Computed values

Task: estimate the SevenNet-l3i5 (machine-learned potential) result for a neutral missing Br atom (v_Br) in RuIrBr₆ in P3̄1m, No. 162 (24-atom cell, from the pure elements) (remark: doubtful: it includes the strain energy of another functional's geometry).
Answer: formation energy E_f 1.53 eV

Q: What does DFT (r2SCAN) give for a neutral B interstitial defect (Bᵢ) in TiNi₂AuZn₂ in P4mm, No. 99 (24-atom cell, from the pure elements) (remark: doubtful: it includes the strain energy of another functional's geometry)?
A: The formation energy E_f is 0.13 eV.

Q: What does DFT (r2SCAN) give for a neutral Cu-on-Se antisite in chalcopyrite CuInSe2 in I-42d (32-atom cell, from the pure elements) (remark: doubtful: it includes the strain energy of another functional's geometry)?
A: The formation energy E_f is 3.02 eV.

Q: What does MACE-MPA-0 (machine-learned potential) give for a neutral N interstitial (Nᵢ) in Ge₃Si₃N₈ in Imm2, No. 44 (28-atom cell, from the pure elements)?
A: The formation energy E_f is 5.00 eV.

Q: What does DFT (PBEsol) give for a neutral C antisite on the B site (C_B) (next to 5 B and 1 C) in boron carbide (B₁₃C₂) (30-atom cell, C-rich) (remark: doubtful: it includes the strain energy of another functional's geometry)?
A: The formation energy E_f is -0.05 eV.

Task: estimate the MACE-MPA-0 (machine-learned potential) result for a neutral Se interstitial (Seᵢ) in ZrSeTe in P3m1, No. 156 (27-atom cell, from the pure elements) (remark: doubtful: it includes the strain energy of another functional's geometry).
Answer: formation energy E_f 1.86 eV

Q: What does DFT (PBE) give for a neutral Si antisite on the Ge site (Si_Ge) (site 2 of 4) in Ge₄Si in C2/m, No. 12 (30-atom cell, Si-rich) (remark: doubtful: it includes the strain energy of another functional's geometry)?
A: The formation energy E_f is -0.02 eV.

Task: estimate the DFT (PBEsol) result for a neutral missing Fe atom (v_Fe) in CoFe in P2₁/m, No. 11 (32-atom cell, Fe-rich).
Answer: formation energy E_f 1.83 eV

Task: estimate the PET-OMat-S (machine-learned potential) result for a neutral H interstitial defect (Hᵢ) in PbMg₂S₃O₁₂ in P6₃/m, No. 176 (36-atom cell, from the pure elements).
Answer: formation energy E_f 2.57 eV

Q: What does revPBE give for a neutral Nb-on-Ta antisite (6-fold site) in Ta2NbN3 in P-6 (36-atom cell, from the pure elements) (remark: doubtful: it includes the strain energy of another functional's geometry)?
A: The formation energy E_f is 0.04 eV.

Q: What does DFT (PBE) give for a neutral Te vacancy (next to 3 Bi and 3 Sb) in a sheet of BiSbTe3 (35-atom cell, from the pure elements)?
A: The formation energy E_f is 1.57 eV.

Task: estimate the DFT (PBEsol) result for a neutral Se vacancy (site 4 of 4) in ZrVSe4 in Pc (24-atom cell, from the pure elements).
Answer: formation energy E_f 1.23 eV

Q: What does LAK give for a neutral missing Al atom (v_Al) (site 1 of 2) in Sc₅Al₃N₈ in Cmm2, No. 35 (32-atom cell, from the pure elements) (remark: doubtful: it includes the strain energy of another functional's geometry)?
A: The formation energy E_f is 8.25 eV.

Task: estimate the PBEsol+D3(BJ) result for a neutral missing O atom (v_O) (4-fold site) in tetragonal double perovskite Sr₂GaSbO₆ (40-atom cell, from the pure elements) (remark: doubtful: it includes the strain energy of another functional's geometry).
Answer: formation energy E_f 3.50 eV

Q: What does DFT (PBE) give for a neutral missing N atom (v_N) (next to 1 Nb and 5 Ti) in Ti₄NbN₅ in C2/m, No. 12 (30-atom cell, from the pure elements)?
A: The formation energy E_f is 2.30 eV.

Task: estimate the DFT (PBE) result for a neutral Ti interstitial (Tiᵢ) in TiAs (titanium monoarsenide) in P6₃/mmc, No. 194 (32-atom cell, Ti-rich).
Answer: formation energy E_f 1.90 eV

Q: What does PET-OMat-S (machine-learned potential) give for a neutral Ni vacancy in PdNiSi2 in Pmn21 (32-atom cell, from the pure elements)?
A: The formation energy E_f is 1.85 eV.

Task: estimate the DFT (PBE) result for a neutral missing O atom (v_O) (site 5 of 8) in SiO₂ (silicon(IV) oxide) in P1, No. 1 (24-atom cell, O-rich) (remark: doubtful).
Answer: formation energy E_f 5.55 eV

Q: What does DFT (PBEsol) give for a neutral missing Ru atom (v_Ru) in BiRuO₃ in R3c, No. 161 (30-atom cell, from the pure elements)?
A: The formation energy E_f is -0.40 eV.

Task: estimate the DFT (PBEsol) result for a neutral missing Cd atom (v_Cd) in CdPtF₆ in R3̄, No. 148 (32-atom cell, from the pure elements).
Answer: formation energy E_f 5.65 eV

Q: What does LAK give for a neutral I antisite on the Pt site (I_Pt) in Rb₂PtI₆ (rubidium hexaiodoplatinate(IV)) in Fm3̄m, No. 225 (36-atom cell, from the pure elements) (remark: doubtful: it includes the strain energy of another functional's geometry)?
A: The formation energy E_f is 2.93 eV.

Task: estimate the SevenNet-l3i5+D3(BJ) (machine-learned potential) result for a neutral missing Hg atom (v_Hg) (next to 3 S and 1 Se) in Hg₂Zn₄S₅Se in Cm, No. 8 (36-atom cell, from the pure elements).
Answer: formation energy E_f 1.77 eV

Q: What does DFT (PBE) give for a neutral missing In atom (v_In) in chalcopyrite AISe in I4̄2d, No. 122 (32-atom cell, from the pure elements) (remark: doubtful: it includes the strain energy of another functional's geometry)?
A: The formation energy E_f is 3.05 eV.

Task: estimate the DFT (PBE) result for a neutral Sc antisite on the Al site (Sc_Al) in Sc₃AlN₄ in I4/mmm, No. 139 (32-atom cell, from the pure elements).
Answer: formation energy E_f -2.18 eV

Task: estimate the DFT (PBEsol) result for a neutral Si antisite on the W site (Si_W) in C11b tungsten silicide (27-atom cell, W-rich).
Answer: formation energy E_f 5.18 eV

Q: What does DFT (PBEsol) give for a neutral Ge antisite on the Si site (Ge_Si) in SiGe in Pmma, No. 51 (under -1.2% of biaxial strain in the (100) plane ({110} on the underlying cubic axes), 32-atom cell, Si-rich)?
A: The formation energy E_f is -0.01 eV.

Q: What does DFT (r2SCAN) give for a neutral missing Al atom (v_Al) in GaAlO₃ in R32, No. 155 (40-atom cell, from the pure elements)?
A: The formation energy E_f is 12.95 eV.

Q: What does DFT (r2SCAN) give for a neutral missing Mo atom (v_Mo) in WMoO₆ in P4mm, No. 99 (32-atom cell, from the pure elements) (remark: doubtful: it includes the strain energy of another functional's geometry)?
A: The formation energy E_f is 19.26 eV.

Q: What does PBE+D3 give for a neutral In-on-Ga antisite in InGaNAs in R3m (28-atom cell, from the pure elements) (remark: doubtful: it includes the strain energy of another functional's geometry)?
A: The formation energy E_f is -0.08 eV.

Task: estimate the DFT (PBEsol) result for a neutral missing Al atom (v_Al) (site 5 of 6) in Al₂PAs in P3m1, No. 156 (48-atom cell, from the pure elements).
Answer: formation energy E_f 4.65 eV

Task: estimate the DFT (PBEsol) result for a neutral Pd-on-Sn antisite in La2Pd2ZnSn in Pc (24-atom cell, from the pure elements).
Answer: formation energy E_f 0.27 eV

Task: estimate the DFT (PBEsol) result for a neutral missing C atom (v_C) (site 1 of 3) in ZrTa₅C₆ in P3̄m1, No. 164 (48-atom cell, from the pure elements).
Answer: formation energy E_f 0.67 eV